Formula	Space group	Functional	Formation energy [eV per atom]
NiGaF5	P21/c	r²SCAN+U	-2.61
KZnSb	No. 194	r²SCAN+rVV10	-0.50
Sr5P2O2	P42/mbc	r²SCAN+rVV10	-2.05
UReO6	No. 4	r²SCAN+rVV10	-2.48
SnOS	No. 147	r²SCAN+rVV10	-1.11
SrMn(CO3)2	P21	r²SCAN+U	-2.16
LiBeSc5V2N8	No. 156	r2SCAN meta-GGA	-1.68
Li6Tc3N6HF2	No. 194	HSE06 hybrid DFT	-1.04